Simulation summary

Crystal & System & Theory & Remark & Log10 of the reaction probability per collision from the gas (300 °C, if the layer doesn't block it) \\
\hline
HCOOH(a) → COOH(a) + H(a) on the Mo(321) surface with a preadsorbed bromine density of 6.3 atoms/nm² & 1.11 nm² cell & harmonic transition-state theory on RPBE//rev-vdW-DF2 & any barrier to entering the layer is left out & -10.4 \\
reaction Rh(MeCp)(chd)* → Rh(cyclo[CH2CHCHCHCHCH])(MeCp)* + H* on Rh(111) precovered with 10.2 H per nm² & 1.57 nm² cell, chd: 1,3-cyclohexadiene & harmonic transition-state theory on r2SCAN+rVV10//rev-vdW-DF2 & the same calculation in rev-vdW-DF2 missed its lab check on clean surfaces' barriers; any barrier to entering the layer is left out; the slab's lower magnetic state isn't used; may be too fast, as any rise to the separated fragments isn't counted & 0.0 \\